First-principles data

* rhombohedral LaAlO3, H_i-H_i associate, defect charge 0, local symmetry Ci: PBEsol at r²SCAN's lattice bond length H-H (at the defect) 0.786 Å